Calculated properties

| Formula | Symmetry | Case | Method | Energy relative to the unstrained cell [meV/atom] | Mean in-plane stress, positive in tension [GPa] |
|---|---|---|---|---|---|
| InAl3N4 | Pm, no. 6 | biaxially strained by +3% in the (001) plane, cell otherwise fixed | PBEsol | 25.84 | 11.37 |